{"formula": "Cs4Cu2PBi", "sg": "Amm2", "xc": "DFT (PBEsol)", "remark": "doubtful", "mean electron effective mass [electron masses]": 0.29}